Calculated properties

## gaseous (CF3)2CHOH, name: hexafluoroisopropanol
binary-encounter-Bethe (BEB) theory on Hartree-Fock orbitals with an ωB97M-V threshold results
remark: not checked against measurements
total electron impact ionisation cross-section at 200 eV: 10.6 Å²
total electron impact ionisation cross-section at 500 eV: 7.11 Å²
total electron impact ionisation cross-section at 1000 eV: 4.56 Å²

## gaseous SO2, name: sulfur dioxide
binary-encounter-Bethe (BEB) theory on Hartree-Fock orbitals with an ωB97M-V threshold results
remark: not checked against measurements
total electron impact ionisation cross-section at 200 eV: 4.29 Å²
total electron impact ionisation cross-section at 500 eV: 2.69 Å²
total electron impact ionisation cross-section at 1000 eV: 1.67 Å²